Computed values

crystal; symmetry; system; theory; result
Sr₇Ir₄O₁₅; R32, No. 155; -; HSE06 hybrid DFT; calculated direct gap Eg^dir 1.20 eV
TiPt5Si; P4/mmm; (112) surface; DFT-LDA; surface formation energy 2.1 J/m2
Hf₃CoPt₂SnSb₂; Imm2, No. 44; -; r2SCAN meta-GGA; "mass density 12.16 g/cm3; decomposition energy (negative if stable) 82 meV/atom; cohesive energy (E_coh) 5.66 eV per atom; Fermi-level density of states 0.39 per eV per atom"
Cd4Ge3SiP8; P-4; -; r2SCAN meta-GGA; net spin moment 0.0 μ_B/atom
FeCo₄; I4/m, No. 87; -; r2SCAN meta-GGA; ΔHf -0.1 eV per atom
InGa₂S₃; C2/c, No. 15; -; r²SCAN+rVV10; net spin moment 0.0 μ_B/atom
molybdenum tetraboride (MoB₄); P6₃/mmc, No. 194; -; r²SCAN+rVV10; "decomposition energy (negative if stable) 6 meV/atom; Fermi-level density of states 0.12 per eV per atom"
Pd₅GaAs; P4/mmm, No. 123; (112) facet, sites: 1; RPA, on RPBE's structures; ΔE_O* (RPA) 0.85 eV